Computed values

BaCu2 (P6/mmm) by MACE-MPA-0 (machine-learned potential) → formation energy 0.0 eV/atom
Ga₂Se₂Te (Immm, No. 71) by r²SCAN → formation energy -0.3 eV/atom
palladium silver selenide Pd₅AgSe (P4/mmm, No. 123) by LDA → formation energy -0.1 eV/atom
Hf-Cu-Zn compound HfCuZn (P6̄m2, No. 187) by r²SCAN → formation energy -0.2 eV/atom
Mg7ZnO8 (R-3m) by GGA-PBEsol → formation energy -2.6 eV/atom
SrRuIrSe6 (P312) by GGA-PBEsol → formation energy -0.5 eV/atom
Ge5SiC2 (R3m) by r²SCAN → formation energy 0.5 eV/atom
zirconium rhenium tin sulfide ZrReSn₂S₈ (C2/m, No. 12) by r2SCAN+D3(BJ) → formation energy -0.8 eV/atom
Na3ScP2O8 (C2/m) by r²SCAN → formation energy -2.7 eV/atom
magnesium yttrium zinc germanide MgYZnGe₂ (P3m1, No. 156) by r2SCAN+SOC → formation energy -0.5 eV/atom
YCuOS (R-3m) by HSE (remark: doubtful: it includes the strain energy of another functional's geometry) → formation energy -2.2 eV/atom
Zr3TiSe2Te6 (P2/m) by rVV10 → formation energy -0.9 eV/atom
Hf2Ti3VN6 (P-3m1) by PET-MAD-S 1.6 (machine-learned potential) → formation energy -1.8 eV/atom
tantalum germanide Ta₂Ge (I4/mcm, No. 140) by GGA-PBEsol → formation energy -0.3 eV/atom
VWCN (P3m1, No. 156) by rev-vdW-DF2 (remark: doubtful: it includes the strain energy of another functional's geometry) → formation energy -0.7 eV/atom
La-Y-Ga-Al compound LaYGaAl (Amm2, No. 38) by SCAN → formation energy -0.6 eV/atom